Computed values

Task: estimate the GGA-PBE result for Mg$_{6}$Zn$_{5}$In (Imm2, orthorhombic) (remark: doubtful: the cell and its end members may not have kept one structure).
Answer: mixing energy relative to MgIn and MgZn in the P$\bar{6}$m2 structure -5.242 meV/atom